First-principles data

With r²SCAN molecular dynamics, we obtain for the recoil ejection of Ti from the surface of clean TiN(100) (0.71 nm² slab at 0 K, Ti launched along the outward normal from 0.16 Å below the top atom, 5 bonds to substrate N) (remark: not checked against measurements; the free atom's calculated spin isn't the real one's) an estimated outward kinetic energy of the ejected Ti atom after a recoil of 9.442 eV of 0.37 eV and an estimated outward kinetic energy of the ejected Ti atom after a recoil of 13.34 eV of 4.13 eV. With LAK on r²SCAN geometries, we obtain for a Ga atom (bonded to 4 O; 3.39 Å from the defect) at an O vacancy holding two H (charge 0; as two H on metals; the missing O was bonded to 3 In and 1 Zn; nearest metals In at 1.8 Å, Zn at 2.0 Å, In at 2.2 Å, In at 2.6 Å and Ga at 3.5 Å) in amorphous InGaZnO4 (remark: such values missed their lab check; a learned potential made the glass; includes a lasting rearrangement of the glass) a ⁷¹Ga quadrupolar coupling constant C_Q of 15.9 MHz. Calculations on the gas-phase reaction SiI3N(C(CH3)(NCH(CH3)2))(CH(CH3)2) → SiI3N(C(CH3)(NCH(CH3)2))(CHCH3) + CH3 with r²SCAN-D4//PBE0-D3(BJ) (remark: not checked against measurements) yield a reaction enthalpy Δ_rH at T = 298 K of 281.0 kJ/mol. With r²SCAN ΔSCF, we obtain for an O atom (neighbours Ga at 1.98 Å (which has 5 O), Ga at 2.04 Å (5 O), Zn at 2.11 Å (4 O), In at 2.15 Å (5 O); 2.53 Å from the defect) at an O vacancy holding one H (charge +1; as H on metal; the missing O was bonded to 1 In, 1 Ga and 1 Zn; nearest metals Zn at 1.7 Å, In at 2.1 Å, Ga at 2.5 Å, Ga at 3.0 Å and Zn at 3.6 Å) in In-Ga-Zn oxide (amorphous, 2:1:1 metal atomic ratio) (remark: not checked against measurements; a learned potential made the glass; includes a lasting rearrangement of the glass; without the cell's charged background, about 0.2 eV higher per unit of positive charge) a ΔBE(O 1s) relative to the O mean in the defect-free film of 0.38 eV. Calculations on an O atom (bonded to 1 In, 1 Ga and 1 Zn; 2.76 Å from the defect) at an O vacancy holding one H (charge +1; as H on metal; the missing O was bonded to 3 Ga; nearest metals Ga at 1.8 Å, Ga at 2.0 Å, Ga at 2.1 Å, Ga at 2.8 Å and Ga at 3.4 Å) in In-Ga-Zn oxide (amorphous, 1:4:1 metal atomic ratio) with HSE06 on r²SCAN geometries (remark: such values missed their lab check; a learned potential made the glass) yield a ¹⁷O quadrupolar coupling constant C_Q of 3.81 MHz. With PBE0-D3(BJ)//ωB97X-D3(BJ), we obtain for the removal of one bromine atom from an isolated WOBr₂ molecule to leave WOBr (remark: not checked against measurements; a ground state's spin is unsure) a BDE(0 K) of 4.05 eV. Calculations on Bi_{Ge} in diamond-cubic germanium (1E20 defects/cc, defect charge +1, free-carrier scattering off) with HSE06 (partly with r²SCAN force constants) + T-matrix and Boltzmann transport (remark: the same calculation in r2SCAN missed its lab check on dopants that give free carriers) yield a LTC at room temperature with a 20 nm boundary MFP of 7.01 W m⁻¹ K⁻¹, a LTC at room temperature with a 100 nm boundary MFP of 13.4 W m⁻¹ K⁻¹ and a LTC at room temperature with a 1000 nm boundary MFP of 21.7 W m⁻¹ K⁻¹. Calculations on Cl₂ precursor or reactant on a fluorinated monoclinic HfO₂(1̄11) surface with 18.3 fluorine atoms per nm² (intact molecule, surface coverage 0.76 nm^-2) with r²SCAN+rVV10 (remark: the surface is metastable, as it has a lower form) yield an energy cost of deforming the surface to its adsorbed geometry of 0.05 eV, a deformation energy of the adsorbate of 0.00 eV, an interaction energy between the distorted adsorbate and distorted surface of -0.43 eV, a nonlocal vdW term of the adsorption energy of -0.21 eV, a ZPE change on adsorption of 0.02 eV and a highest harmonic wavenumber of the adsorbate of 543 1/cm.